First-principles data

a stack of MoSe2, MoSe2 and WSe2 (bottom to top) in AbA CaC AbA stacking (sites lettered from the bottom, anions in capitals, strained to a common lattice) was studied in LDA (remark: not checked against measurements), where its lattice parameter equals 3.247 Å, its electrostatic potential of the top vacuum region relative to the bottom one equals 47.5 mV and its out-of-plane polarization P_2D (positive upward) equals 0.421 pC/m.

dissociative electron attachment to gas-phase MoO2Br yielding O⁻ and MoOBr was studied in ωB97M-V//ωB97X-D3(BJ) (remark: not checked against measurements; unsure, as CCSD(T) disagrees), where its thermodynamic energy threshold E_thr at 0 K equals 4.57 eV.

HfMoGe (space group Pnma, orthorhombic) (r²SCAN geometry, b < a < c setting) was studied in r²SCAN + Boltzmann transport with a constant relaxation time (remark: this method missed its lab check on Hall coefficients for a constant mean free path; a component's sign depends on the scattering that is assumed), where its ordinary Hall effect (OHE) coefficient in a weak a-axis magnetic field at 295 K (negative for electrons) equals -2.21 ×10⁻¹⁰ m³/C, its ordinary low-field Hall coefficient R_H for B ∥ b at 295 K (negative for electrons) equals -7.63 ×10⁻¹⁰ m³/C, its R_H (ordinary, B → 0, B ∥ c, T = 295 K, negative if electron-like) equals 0.241 ×10⁻¹⁰ m³/C and its orientation-averaged normal Hall coefficient at 295 K (low field, negative for n-type conduction) equals -3.20 ×10⁻¹⁰ m³/C.

Within a collision-limit estimate on r²SCAN-D4//PBE0-D3(BJ), the gas-phase reaction Pt(EtCp)Me3 → Pt(EtCp)Me2 + Me (remark: not checked against measurements) is found to have an upper limit of log10 k∞ (k∞ in s⁻¹) at 200 °C of -2.9, an upper limit of log10 k∞ (k∞ in s⁻¹) at 300 °C of 0.9 and an upper limit of log10 k∞ (k∞ in s⁻¹) at 400 °C of 3.6.

An oxygen divacancy (VO–VO) in InGaZnO4 (indium gallium zinc oxide) (space group P2/m, monoclinic) (cation-ordered cell, pair of O sites: 2 Ga + 2 Zn neighbours, average bond length 1.99 Å, and 2 Ga + 2 Zn neighbours, average bond length 1.99 Å, M = 1 μB at charge +1, M = 0 μB at charge 0, metastable structure in charge state +1) was studied in DD-r²SCAN (remark: one charge is never the lowest (negative U)), where its (1+/0) CTL above the VBM equals 2.97 eV and its (1+/0) CTL below the CBM equals 1.11 eV.

gaseous ZrCp(NMe2)2⁻ (singlet, anion of: (cyclopentadienyl)bis(dimethylamido)zirconium) was studied in r²SCAN-D4//ωB97X-D3(BJ) (remark: a ground state's spin is unsure; more diffuse functions might bind the anion more; the ion is at best metastable), where its electronic energy difference (triplet minus singlet) equals 0.01 eV.

the conversion of [TaO(OH)3(H2O)2] to [Ta(C3H7NO2)(OH)5] in water with uptake of C3H7NO2 and release of H2O (ligand, in any protonation state: β-alaninate) was studied in r²SCAN-D4/SMD//B3LYP-D4 with 12 explicit outer waters (remark: not checked against measurements, and ωB97M-V/SMD's mean absolute error on binding constants is 1.8 log units), where its logarithmic equilibrium constant log K at 25 °C equals 2.0.

The reaction O-SiMe3* + WF6 → O-WF5* + SiMe3F (inhibitor's displacement; following O-H* + SiMe3(NMe2) → O-SiMe3* + HNMe2; the grafted Si is bonded to one O of the surface) on α-cristobalite SiO2(101) with 4.9 single Si-OH groups per nm² (periodic surface cell, 1.63 nm²) was studied in r²SCAN+rVV10, where its transition-state interatomic distance of the W–O bond made in the reaction equals 2.10 Å, its transition-state interatomic distance of the Si–F bond made in the reaction equals 2.00 Å, its d(Si–O) at the TS (bond cleaved) equals 2.06 Å, its d(W–F) at the TS (bond cleaved) equals 2.01 Å and its lower bound on the magnitude of the imaginary frequency at the transition state equals 129 cm-1.

the reaction SiF2* → SiF* + F* on Si-terminated Mo5Si3(110) was studied in harmonic transition-state theory on r²SCAN+rVV10//rev-vdW-DF2 (remark: the same calculation in rev-vdW-DF2 missed its lab check on barriers), where its 200 °C forward rate constant, log10(k/s⁻¹) equals 1.4, its 300 °C forward rate constant, log10(k/s⁻¹) equals 3.2, its 400 °C forward rate constant, log10(k/s⁻¹) equals 4.6, its log10 of the backward rate constant in site⁻¹ s⁻¹ at 300 °C and unit coverages equals 7.7 and its log10 of the reactive sticking coefficient at 300 °C equals 0.0.

the surface dissociation step CH3CH2CHC* + * → CH3CHCHC* + H* on Ni/Si-terminated NiSi(111) was studied in harmonic transition-state theory on optB88-vdW//rev-vdW-DF2 (remark: the same calculation in rev-vdW-DF2 missed its lab check on barriers), where its 200 °C forward rate constant, log10(k/s⁻¹) equals 1.8, its 300 °C forward rate constant, log10(k/s⁻¹) equals 3.8, its 400 °C forward rate constant, log10(k/s⁻¹) equals 5.2 and its log10 of the backward rate constant in site⁻¹ s⁻¹ at 300 °C and unit coverages equals 3.6.

Within HSE06 + transition-state theory with r²SCAN prefactors, oxygen vacancy (V_O) in amorphous indium gallium zinc oxide with In:Ga:Zn = 3:2:1 (independent structural model 5 with 174 atoms) (remark: a learned potential made the glass; not checked against measurements) is found to have a log₁₀(D / cm² s⁻¹) at 100 °C for E_F = E_CBM, including trapping at q = 0 of -19.0, a log₁₀(D / cm² s⁻¹) at 200 °C for E_F = E_CBM, including trapping at q = 0 of -15.2, a log₁₀(D / cm² s⁻¹) at 300 °C for E_F = E_CBM, including trapping at q = 0 of -12.7 and a log₁₀(D / cm² s⁻¹) at 400 °C for E_F = E_CBM, including trapping at q = 0 of -11.0.

The reaction MoCl5 → MoCl4* + Cl* at a full inhibitor layer of butanethiol (bound by BuSH → C4H9S* + ½ H2; 5.6 per nm²) on bare TiN(100) (1.78 nm² cell, gas at 10 Pa) was studied in transition-state theory on r²SCAN+rVV10 (remark: not checked against measurements; from a constrained structure, not a true saddle; other bonds change too; the adsorbed precursor is ionized, so this holds only at about one per cell; the inhibitors move aside, over an unknown barrier; the reference layer relaxed to a lower form; the top may be a constrained point on the way into the layer; with estimated vibrations), where its activation energy of the reaction from the adsorbed state, from the local Arrhenius slope at 400 °C equals 2.62 eV, its log10 of the prefactor of the reaction from the adsorbed state in s⁻¹ at 400 °C equals 12.2, its log10 of the forward rate constant from the adsorbed state (s⁻¹) at 400 °C equals -7.5 and its log10(r_fwd / s⁻¹) per site at 400 °C, reverse reaction neglected equals -13.7.

Within r²SCAN+rVV10//rev-vdW-DF2, the reaction 2 TaCl5(g) + 6 [Al(CH3)2Cl]2(g) → Ta2Al(s) + 11 Al(CH3)Cl2(g) + 13 CH3(g) (remark: this method missed its lab check, putting depositions too far uphill) is found to have a ZPE-uncorrected reaction energy (electronic energies only) of 26.83 eV, a Gibbs reaction energy at 200 °C, all gases at 1 bar each of 13.39 eV, a Gibbs reaction energy at 300 °C, all gases at 1 bar each of 10.94 eV and a Gibbs reaction energy at 400 °C, all gases at 1 bar each of 8.51 eV.

the surface reaction C5H5* + O* → cyclo[CCHCHCHCH]* + OH* over W(110) was studied in optB88-vdW//rev-vdW-DF2 (remark: not checked against measurements), where its reaction energy at infinite separation of the adsorbed species equals 1.02 eV.

the gas-phase reaction e + OsOF3 → OsOF2 + F⁺ + 2e was studied in CCSD(T)//ωB97X-D3(BJ) (remark: not checked against measurements; some of this molecule's thresholds have a large triples correction), where its thermodynamic energy threshold E_thr at 0 K equals 20.83 eV.

Within CCSD(T)//ωB97X-D3(BJ), the gas-phase dissociative electron attachment e⁻ + Rh(O2CH)2 → Rh(O2CH) + O2CH⁻ (remark: not checked against measurements) is found to have a thermodynamic energy threshold E_thr at 0 K of 0.65 eV.